DFT results

- monoclinic HfO2 (P21/c), C on O's site next to W on Hf's site, charge +1, spin 1/2, on the O site with 4 Hf at a mean 2.20 Å, about C1 symmetry, nucleus: Hf with 6 O at 2.03 to 2.23 Å and 1 C at 2.44 Å, 2.44 Å from the atom with the most spin: DD-PBE0 on HSE06 geometries (remark: hardly checked against measurements for such a metal; this charge is never the stable one; the isotropic part lacks core polarization) A_iso(¹⁷⁷Hf) 39.0 MHz, axial part (A∥ − A_iso)/2 of the ¹⁷⁷Hf hyperfine tensor 8.12 MHz